{"formula": "Pd", "sg": "Fm-3m", "case": "I migration by the interstitial mechanism", "xc": "r2SCAN+rVV10 + harmonic transition-state theory on rescaled r2SCAN geometries and vibrations", "remark": "not checked against measurements; run without spin, though r2SCAN would give the crystal moments; the small cell strains the interstitial, raising its energy; the small cell strains the saddle, raising its energy; one saddle of the network is mostly a move of host atoms, with an assumed prefactor; most of the impurity would be trapped at vacancies, so a measured diffusivity would be lower", "log10 of the diffusion coefficient in m²/s at 100 °C": -13.4, "log10 of the diffusion coefficient in m²/s at 400 °C": -10.1, "log10 of the diffusion coefficient in m²/s at 800 °C": -8.7, "diffusion E_a (local Arrhenius slope, 400 °C) [eV]": 0.54, "log10 of the diffusion pre-exponential factor D_0 (m²/s) at 400 °C": -6.1}
{"formula": "AlN(10-10) passivated with one OH group on every outermost Al and one H atom on every outermost N", "case": "band of the bend of NH bonded to three Al (mixed with the bend of OH bonded to Al and Mo; the 2nd highest in wavenumber of 3 such; 2 modes per cell) at the reacting site after the step O-H* + MoO2Cl2 → O-MoO2Cl* + HCl, cell area 0.9 nm²", "xc": "DFT (PBEsol)", "remark": "not checked against measurements; the product may have lower forms; rough, from few k-points", "total in-plane IR intensity per cell (both components added) [km/mol]": 490}
{"formula": "bare TiN(100)", "case": "reaction AlMe2Cl → AlMeCl* + Me* (dissociative adsorption), 1.16 nm² cell", "xc": "r2SCAN+rVV10", "remark": "its electronic state is in doubt", "ZPE correction to the activation barrier, relative to the adsorbed state [eV]": -0.04, "ΔE_ZPE of the TS with respect to the separated reactants [eV]": 0.02, "zero-point vibrational contribution to ΔE_ads in the pre-reaction state [eV]": 0.07, "zero-point vibrational contribution to the energy of reaction, with the separated reactants as the zero of energy and the product as the final state [eV]": 0.03}
{"formula": "ZrSi2", "sg": "Cmcm", "case": "Cr on Si's site, the lowest of the inequivalent sites", "xc": "r2SCAN meta-GGA", "q_Bader(Cr) [e]": 0.41, "local magnetic moment on Cr [Bohr magnetons]": 3.62, "relaxation volume ΔV_rel [Å3]": 3.5, "d_min(Cr-Si) [angstrom]": 2.60, "d_min(Cr-Zr) [angstrom]": 2.90}
{"formula": "single Ir adatom at a B-type step on Ir(111) with Ti in every other edge site", "xc": "transition-state theory on r2SCAN+rVV10", "remark": "this method missed its lab check on barriers; the adatom is metastable, as it's lower once it enters or rearranges the surface; the added element's arrangement is assumed", "downhill hop rate across the step edge, per path, 25 °C [s⁻¹]": 38, "downhill hop rate across the step edge, per path, 100 °C [s⁻¹]": 5400}
{"formula": "amorphous mixed oxide of indium, gallium and zinc in the atomic proportions 4:1:1", "case": "In atom (bonded to 6 O; 3.75 Å from the defect) at an O vacancy (charge +2; the missing O was bonded to 2 In and 1 Ga; nearest metals Ga at 2.2 Å, In at 2.3 Å, In at 2.4 Å, Zn at 3.0 Å and In at 3.0 Å)", "xc": "HSE06 on r2SCAN geometries", "remark": "such values missed their lab check, which had only other elements; a learned potential made the glass; includes a lasting rearrangement of the glass; the sign means little, as η is near 1", "¹¹⁵In NMR quadrupolar coupling parameter C_Q [MHz]": 193}
{"formula": "non-crystalline In-Zn oxide of metal composition In:Zn = 1:5", "case": "In atom (neighbours O at 2.07, 2.17, 2.23, 2.41 and 2.45 Å; H at 1.78 Å; nearest metal Zn at 2.98 Å; 1.78 Å from the defect) at interstitial H (charge -1; as H on metal; nearest metals In at 1.8 Å, Zn at 2.7 Å, In at 2.8 Å, Zn at 2.9 Å and Zn at 2.9 Å)", "xc": "r2SCAN ΔSCF", "remark": "not checked against measurements; a learned potential made the glass; usually not the lowest form at this charge; includes a lasting rearrangement of the glass; without the cell's charged background, about 0.2 eV higher per unit of positive charge", "In 3d BE shift vs. mean In BE of the defect-free film [eV]": -0.12}
{"formula": "bare Ta(110)", "case": "ordered monolayer of the thiol C11H24S (R-SH → RS* + ½ H2, R = undecyl), 4.35 molecules per nm², 1 per cell", "xc": "rev-vdW-DF2", "remark": "this kind of calculation missed its lab check", "adlayer thickness from the outermost atom of the uncoated surface to that of the adsorbates, disregarding hydrogen [angstrom]": 13.8}
{"formula": "aqueous conversion of [Bi(C2H7O7P2)(H2O)7]²⁺ (dodecahedral, singlet, ligand bound by 1 phosphoryl O, protonated at alcohol O and phosphoryl O ×3) to [Bi(C2H7O7P2)(H2O)6]²⁺ (square antiprismatic, singlet, ligand bound by 2 phosphoryl O, protonated at alcohol O and phosphoryl O ×3)", "case": "balanced by liquid water; ligand, in any protonation state: 1-hydroxyethane-1,1-diphosphonate", "xc": "r2SCAN-D4/SMD//B3LYP-D4 with no outer waters", "remark": "not checked against measurements", "ΔG⦵ at 25 °C [kJ mol⁻¹]": -5.2}
{"formula": "amorphous mixed oxide of indium, gallium and zinc in the atomic proportions 1:2:1", "case": "In atom (bonded to 6 O at 2.13 to 2.34 Å), defect-free, melt-quenched sample 6", "xc": "r2SCAN with semicore states", "remark": "such values missed their lab check, which had only other elements; a learned potential made the glass", "¹¹⁵In NMR quadrupolar coupling parameter C_Q [MHz]": 186}
{"formula": "surface decomposition of HCN* to CH* + N* on the Al termination of Ni2Al3(10-11)", "xc": "rev-vdW-DF2", "remark": "not checked against measurements", "reaction energy with each species adsorbed separately [eV]": -1.93}
{"formula": "B out-diffusion at the Al-terminated θ-CuAl2(001) surface", "case": "from the preferred subsurface site in the top 2.15 Å to the preferred adsorption site, at 1.4 B atoms per nm²", "xc": "BEEF-vdW on rescaled rev-vdW-DF2 geometries", "remark": "not checked against measurements; the highest saddle may be that of a move along the surface; not the effective barrier, as the route passes a lower minimum that would trap the atom", "energy of the saddle point relative to the starting site, without zero-point energy [eV]": 0.61}
{"formula": "HfB2 (hafnium boride)", "sg": "P6/mmm", "case": "Mg diffusion by exchange with a vacancy, replacing hafnium, with a hafnium-site vacancy as its partner", "xc": "r2SCAN meta-GGA", "remark": "not checked against measurements; may not be converged with the cell's size", "solute–vacancy binding energy (positive = attractive) [eV]": -0.39}
{"formula": "4H-SiC", "case": "Mg_Si–Si_C pair, 4H polytype, charge +3, spin 1/2, on the quasi-cubic site of C and the quasi-cubic site of Si, about Cs symmetry, nucleus: Mg with 3 C at 2.15 to 2.52 Å and 3 Si at 2.37 to 2.39 Å, part of the defect, 2.37 Å from the atom with the most spin", "xc": "HSE06 hybrid DFT", "remark": "the isotropic part lacks core polarization", "²⁵Mg isotropic hyperfine coupling constant [MHz]": -5.66, "²⁵Mg axial hyperfine parameter b (A∥ = a + 2b) [MHz]": -4.33}
{"formula": "non-crystalline In-Ga oxide of metal composition In:Ga = 3:1", "case": "In atom (neighbours O at 2.11, 2.13, 2.20, 2.30 and 2.38 Å; H at 1.81 Å; nearest metal In at 3.22 Å; 1.81 Å from the defect) at an O vacancy holding two H (charge 0; as two H on metals; the missing O was bonded to 4 In; nearest metals In at 2.2 Å, In at 2.2 Å, In at 2.2 Å, In at 2.4 Å and In at 3.7 Å)", "xc": "LAK ΔSCF on r2SCAN geometries", "remark": "not checked against measurements; a learned potential made the glass", "In 3d BE shift vs. mean In BE of the defect-free film [eV]": 0.08}
{"formula": "Ge(100)-(2×1), with one SH and one H on each dimer, and every SH on the same side of the row", "case": "band of the antisymmetric deformation of CH3 bonded to Si (6 modes per cell) at the reacting site after the step S-H* + SiMe3(NMe2) → S-SiMe3* + HNMe2, 1.3 nm² cell", "xc": "DFT (PBEsol)", "remark": "the product may have lower forms", "intensity-weighted band centre (harmonic) [cm^-1]": 1371}
{"formula": "amorphous Ga-Zn oxide (Ga:Zn = 1:5)", "case": "O atom (neighbours Zn at 1.86 Å (which has 3 O), Zn at 1.99 Å (4 O), Zn at 2.05 Å (4 O), Zn at 2.08 Å (5 O); 4.0 Å from the defect) at interstitial H (charge -1; as H on metal; nearest metals Zn at 1.6 Å, Zn at 1.7 Å, Zn at 3.1 Å, Zn at 3.5 Å and Ga at 3.5 Å)", "xc": "r2SCAN ΔSCF", "remark": "not checked against measurements; a learned potential made the glass; usually not the lowest form at this charge; includes a lasting rearrangement of the glass; without the cell's charged background, about 0.2 eV higher per unit of positive charge", "O 1s BE shift vs. mean O BE of the defect-free film [eV]": 0.03}
{"formula": "second transition state in the aqueous cleavage of the Si-C bond of SiF3-C≡CH (a cluster model of a low-k film, as made or after a plasma) by acid hydrolysis with H3O⁺", "case": "3 further explicit waters, etchant at 1 mol/L, associative path; at this point: Si-C breaks and H transfer", "xc": "B3LYP-D4/C-PCM", "silicon–carbon separation along the bond to the leaving group [angstrom]": 2.081, "imaginary frequency magnitude [cm^-1]": 578}
{"formula": "a Si vacancy near the interface of pseudomorphic Ge on Si(001)", "case": "0.7 Å into the Si from interface 1, at a site bonded to 2 Ge + 2 Si", "xc": "TASK", "remark": "one site in one model; a nearby site is lower; a lower state of another sort isn't counted; the same calculation in HSE06 missed its lab check", "effective U for charge state -1 [eV]": 0.29}
{"formula": "CuAu-type InGaAs2", "case": "S_As–H_i pair, atomically ordered alloy, global-minimum geometry for each charge state q", "xc": "HSE06 hybrid DFT", "remark": "not checked against measurements", "lowest eigenvalue of the elastic dipole tensor in charge state 0 (positive for lattice expansion) [eV]": 0.0, "median of the three elastic dipole tensor eigenvalues for the defect with charge 0 (positive when the crystal tends to expand) [eV]": 0.1, "maximum eigenvalue of the elastic dipole tensor P_ij for q = 0 (positive = expansive) [eV]": 5.4}
{"formula": "Si(110) with a monolayer of F (one on each outermost Si atom)", "case": "etch step (*Si)(*SiF)2SiF + H2O(g) → (*Si)(*SiF)2Si(OH) + HF(g) (H2O replacing F), 1.25 nm² surface cell", "xc": "transition-state theory on HSE06-D3(BJ)//r2SCAN+rVV10 with a CCSD(T) cluster correction", "remark": "r2SCAN+rVV10 missed its lab check on barriers", "log base 10 of the number of barrier crossings per second per open site from the gas at 25 °C and 1 Torr": -16.0, "log base 10 of the number of barrier crossings per second per open site from the gas at 250 °C and 1 Torr": -8.5, "log base 10 of the number of barrier crossings per second per open site from the gas at 600 °C and 1 Torr": -4.3, "log10 of the rate constant in s⁻¹ for passage from the adsorbed state through the TS at 25 °C": -10.6, "log10 of the rate constant in s⁻¹ for passage from the adsorbed state through the TS at 250 °C": -1.3, "log10 of the rate constant in s⁻¹ for passage from the adsorbed state through the TS at 600 °C": 3.5}
{"formula": "SiH2CH3–H bond-breaking step SiH3CH3* → SiH2CH3* + H* on Si-terminated NbSi2(10-12) with 7.8 CH3O nm⁻² preadsorbed", "case": "surface cell area 1.53 nm²", "xc": "r2SCAN+rVV10//rev-vdW-DF2", "remark": "not checked against measurements; the surface itself rearranges; an adsorbed state may be short-lived", "reaction energy with each species adsorbed separately [eV]": 0.36}
{"formula": "first transition state in the aqueous oxidation of the Si-Ge bond of SiH(GeH3)2-GeH3 (a cluster model of SiGe) by H2O2 with HF", "case": "3 further explicit waters, etchant at 1 mol/L, its parts already together, multistep oxidation; at this point: Si-O forms and 2 H transfers", "xc": "ωB97M-V/SMD//B3LYP-D4", "Wiberg bond order between the central Si and the leaving Ge": 0.90, "IAO charge on the central Si atom [e]": 0.50, "intrinsic atomic orbital (IAO) charge of the departing germanium [e]": 0.19, "Wiberg index of the developing Si···O bond": 0.41}
{"formula": "initially clean, siloxane-terminated α-quartz SiO2(0001) with 0.7 O/nm² replaced by Cl (2 Cl per O)", "case": "reaction O(surface) + Cl2(g) → 2 Cl(surface) + 1/2 O2(g), 1.44 nm² surface cell", "xc": "rev-vdW-DF2//r2SCAN+rVV10", "remark": "not checked against measurements; a rebuilt layer, which a real surface needn't reach", "mean reaction energy between zero coverage and this coverage [eV]": 0.52}
{"formula": "non-crystalline In-Zn oxide of metal composition In:Zn = 2:1", "case": "In atom (bonded to 6 O; 3.82 Å from the defect) at an O vacancy (charge +2; the missing O was bonded to 3 In and 1 Zn; nearest metals In at 2.0 Å, Zn at 2.4 Å, In at 2.5 Å, In at 2.6 Å and Zn at 3.2 Å)", "xc": "r2SCAN meta-GGA", "remark": "such values missed their lab check, which had only other elements; a learned potential made the glass", "¹¹⁵In NMR quadrupolar coupling parameter C_Q [MHz]": -182, "electric-field-gradient (EFG) asymmetry η": 0.72}
{"formula": "a shorted capacitor of polar (Pca21) Hf0.5Zr0.5O2 (111) between Ru(0001) electrodes", "case": "6 cation planes thick, ordered alloy, hcp Ru strained to fit the film, abrupt single-domain model, polarization counted from cubic fluorite, with Pt in place of the metal of the electrode's first plane at its top interface, polarized toward the top interface", "xc": "TASK on r2SCAN+rVV10 geometries", "remark": "not checked against measurements", "electric field across the film thickness (negative when opposing the polarisation) [MV/cm]": 2.1}
{"formula": "V_O near the SiO2/polar-face 4H-SiC interface (model 4)", "case": "5.1 Å into the amorphous SiO2 from interface 1, the Si face, (0001), of 4H-SiC against SiO2, total charge 0, reaction: Si-Si + a free H atom → Si• + H-Si, or a bridge of H", "xc": "r2SCAN meta-GGA", "remark": "one path at one site in one model; may include a change elsewhere in the stack; the start is hardly a minimum; not checked against measurements", "initial-state energy referenced to the neutral site and a free hydrogen atom [eV]": -0.05}
{"formula": "hexagonal ZnO (P63mc) in which Nb substitutes for 1.39% of the Zn (dopant concentration 5.9×10²⁰ cm⁻³)", "case": "neutral-dopant supercell, cell held at the pristine r2SCAN lattice, mirror-only site symmetry, spin-orbit coupling omitted", "xc": "TASK on r2SCAN geometries", "remark": "not checked against measurements; another form is close in energy, and other methods may prefer it", "impurity scattering potential for electrons (rms matrix element times cell volume) at q = 0.40 Å⁻¹ and 0.54 eV from the conduction band edge [eV Å³]": 26}
{"formula": "MgZnO2 (Pmc21) with 6.25% of the Zn sites occupied by Al (1.3×10²¹ cm⁻³)", "case": "ordered-alloy model without spin-orbit coupling, periodic arrangement of neutral dopant atoms, undoped bulk r2SCAN cell dimensions", "xc": "TASK on r2SCAN geometries", "remark": "not checked against measurements", "Fermi level position above the CBM [eV]": 1.021}
{"formula": "zinc-blende BN", "case": "Cu on B's site, charge -1, spin 1/2, about Cs symmetry, nucleus: Cu with 4 N at 1.81 to 1.82 Å, part of the defect and with the most spin", "xc": "DD-PBE0 on HSE06 geometries", "remark": "transition-metal guests' couplings missed their lab check; much of the isotropic part may be the PAW potential's error; the orbital term is left out, and may be large", "⁶³Cu isotropic hyperfine constant [MHz]": -187}
{"formula": "non-crystalline In-Zn oxide of metal composition In:Zn = 5:1", "case": "In atom (neighbours O at 2.10, 2.12, 2.15, 2.18 and 2.23 Å; nearest metal In at 3.04 Å; 2.2 Å from the defect) at an O vacancy with one H 3.6 Å away (charge 0; as H on metal; the missing O was bonded to 4 In; the metals nearest to the vacant site are In at 2.0 Å, In at 2.2 Å, In at 2.4 Å, In at 2.5 Å and In at 3.5 Å)", "xc": "HSE06 on r2SCAN geometries", "remark": "a learned potential made the glass; it may ionize in a larger cell; this form is never the stable one in HSE06", "s-like net spin within the atom's PAW radius [electrons]": 0.032, "n_p↑ − n_p↓ within the atomic PAW sphere [electrons]": 0.028, "local d spin magnetization in the PAW sphere [electrons]": 0.010}
{"formula": "gas-phase dissociation Zr(OMe)4(NCMe) → Zr(OMe)3(NCMe) + OCH3", "case": "NCMe: acetonitrile", "xc": "r2SCAN-D4//ωB97X-D3(BJ)", "remark": "not checked against measurements", "0 K bond dissociation energy [eV]": 3.81}